Simulation summary

Within DFT-PBEsol, Ti12Hf3In (Imm2) is found to have an atomic volume of 17.8 Å³ per atom. ordered W₀.₅Mo₀.₅Al (P4mm) was studied in DFT-PBEsol, where its atomic volume equals 15.1 Å³ per atom.